crystal; space group; system; functional; remark; result
GaN; -; F–Zn defect pair (F_N–Zn_Ga), charge +1, atom: Zn with 3 N at 1.94 to 1.95 Å and 1 F at 2.43 Å, part of the defect; HSE06 ΔSCF on r2SCAN geometries; such values missed their lab check, which had only other elements; ΔEB(Zn 2p) relative to Zn_Ga (q = -1) 1.61 eV
a parallel bilayer of MgBr2 on HfSe2 midway between AbC AbC and AbC BcA stacking; -; sites lettered from the bottom, anions in capitals, strained to a common lattice; optB86b-vdW; "not checked against measurements; sensitive to the choice of valence shells"; "stacking energy relative to AbC AbC 17.19 meV per unit cell; vdW gap d_vdW (atomic plane to atomic plane) 3.316 Å"
(In, Gd)-codoped w-AlN with In on 4.17% and Gd on 4.17% of cation sites; -; 0 GPa, one Al₄₄In₂Gd₂N₄₈ quasirandom supercell, spatially uniform +P to −P switching through P6_3/mmc; HSE06 on r2SCAN+rVV10 geometries; 4f levels left out; calculated bandgap (at the transition state) 3.9 eV
Cu(acac)2 adsorbed on Al-terminated θ-CuAl2(001) precovered with 2.7 C2H5 per nm²; -; 1.83 nm² cell, acac: acetylacetonate; RPBE//rev-vdW-DF2; "the same calculation in rev-vdW-DF2 missed its lab check on clean surfaces; the surface itself rearranges; it may split as it lands"; adsorption energy E_ads (negative = bound) -1.36 eV
a-Al₂O₃/a-InGaZn₄O₇ stack; -; "O atom (bonded to 1 W at 1.81 Å and 1 Zn at 1.98 Å with an angle of 145°; bonded to the added W; 1.4 Å into the amorphous InGaZn4O7 from the interface) at W on Zn's site with added H (charge +5; 1.9 Å into the amorphous InGaZn4O7 from the interface) in a stack"; PBEsol ΔSCF on HSE06 geometries; "atoms' shifts narrowly missed their lab check; one small model of the interface; includes a wider rearrangement of the stack; an unsure alignment"; "O 1s CLS vs. the same atom with the defect absent 1.36 eV; O 1s core-level shift in the initial-state approximation, with respect to the same atom in the absence of the defect 1.50 eV; O 1s chemical shift due to final-state effects, relative to the same atom in the defect-free system -0.14 eV"
diamond cubic Si; Fd-3m; Ag on Si's site, charge +1, spin 1, about Cs symmetry, nucleus: Ag with 4 Si at 2.47 to 2.54 Å, part of the defect, 2.49 Å from the atom with the most spin; PBEsol on HSE06 geometries; "transition-metal guests' couplings missed their lab check; the ground state is unsure; the orbital term is left out, and may be large"; "¹⁰⁷Ag isotropic hyperfine parameter A_iso 4.98 MHz; b(¹⁰⁷Ag) (A∥ = a + 2b) 6.82 MHz"
α-SiO₂ (quartz) (101̄0) with 7.6 vicinal Si–OH per nm²; -; etch step (*O)3Si(OH) + HF(g) + H2O(g) → (*O)3SiF + H2O(g) + H2O(g) (HF replacing OH, with H2O as the proton's relay), simulation box with 1.31 nm² in-plane area; r2SCAN+rVV10; not checked against measurements; "ΔE_ads of the co-adsorbed reactant pair (negative if favorable) -1.47 eV; relative energy of the separated products (separated reactants = 0) 0.03 eV; ΔE (separated reactants → adsorbed products) -1.47 eV; ΔE for desorbing both volatile reaction products 1.50 eV"
interstitial O in amorphous In-Ga oxide (In:Ga = 1:5); -; mean over sites; HSE06 (relaxed in HSE06); "a learned potential made the glass; not checked against measurements, and a related check on crystals missed"; effective U of the defect -0.87 eV